Task: estimate the result of a mean-field microkinetic model on rev-vdW-DF2 (worse than guessing on published processes) for thermal ALD of Ru on Ru(10-11) from Ru(cymene)(chd), then NH3 (doses: 10 Pa for 2 s then 100 Pa for 10 s, with 5 s purges, chd: 1,3-cyclohexadiene, cymene: p-cymene) (remark: this model missed its lab check; the model has no sink for the precursor's carbon, so any that stays limits growth; self-limited growth).
Answer: net growth per cycle (GPC) of Ru at 400 °C 0.37 atoms/nm²

Q: What does a mean-field microkinetic model on optB88-vdW//rev-vdW-DF2 (worse than guessing on published processes) give for thermal ALD of RuSi on Ru/Si-terminated CsCl-type RuSi(110) from Ru(C6H6)(chd), then SiH2Cl2 (doses: 10 Pa for 2 s then 100 Pa for 10 s, with 5 s purges, chd: 1,3-cyclohexadiene) (remark: this model missed its lab check; growth from the precursor alone may be false; the model has no sink for the precursor's carbon, so any that stays limits growth; some by-products' volatility is assumed; no growth of RuSi; that may be false, as this functional puts deposition too far uphill)?
A: The net growth per cycle (GPC) of Ru at 100 °C is 0.00 atoms/nm² and the net growth per cycle (GPC) of Si at 100 °C is 0.00 atoms/nm².